Calculated properties

HfTe$_2$ (hafnium(IV) telluride) in P$\bar{3}$m1, trigonal, neutral interstitial Te (Te$_{i}$), 27-atom cell by PBE+D3(BJ) (remark: doubtful: the result may have an error that comes from the set-up or the analysis) -> maximum host-atom displacement 2.304 angstrom
Ge$_3$Si$_2$C in Imm2, orthorhombic by PET-MAD-S 1.6 (machine-learned potential) -> bulk elastic modulus 98 GPa
platinum gallium antimonide Pt$_2$GaSb in Pmn2$_1$, orthorhombic, (100) slab, 5.7 Å film by PBE -> mean density of states in a window of roughly ±0.2 eV centred on E$_F$ 0.570 states/eV per atom
fluorite-type PtGa2 in Fm-3m by PBEsol -> mean density of states in a window of roughly ±0.2 eV centred on E$_F$ 0.378 states/eV per atom, Fermi velocity averaged over the Fermi surface 10.70 10⁵ m/s
lanthanum rhodium germanide LaRhGe$_3$ in I4mm, tetragonal, (100) slab, 4.4 Å film by PBEsol -> work function Φ 4.26 eV
Ti$_3$Co$_2$PtGeSi$_2$ in Amm2, orthorhombic by LDA -> mean density of states in a window of roughly ±0.4 eV centred on E$_F$ 0.767 states/eV per atom
chalcopyrite zinc tin diarsenide(110), 8.3 Å film by PBEsol -> ionization potential 4.87 eV
ZrB$_{12}$ (zirconium dodecaboride) in Fm$\bar{3}$m, cubic, (001) slab, 7.4 Å film by r2SCAN (remark: doubtful: it includes the strain energy of another functional's geometry) -> γ$_{surf}$ 4.04 J m-2